Simulation summary

interstitial-type O defect near the boundary of non-crystalline HfO2 on non-crystalline In2O3, interface 1, depth 6.8 Å into a-In2O3, CN(In) = 1 and CN(O) = 2 for charge +2, CN(In) = 4 for charge -2
functional: DFT-HSE06
remark: one site in one model; a metastable level; the glass itself may hold the carrier; includes a wider rearrangement of the stack; the defect moves or rebonds away from this site; not converged with the cell's size; its depth differs with its charge; this method missed its lab check; includes rebonding
vertical trap level ET − EV(a-In2O3) for charge -1 → -2: 3.04 eV
E_relax after vertical transition (-1 → -2): 1.62 eV
vertical trap level ET − EV(a-In2O3) for charge -2 → -1: 0.34 eV
E_relax after vertical transition (-2 → -1): 1.07 eV
mass-weighted displacement ΔQ between charge states -1 and -2: 6.9 amu^½ Å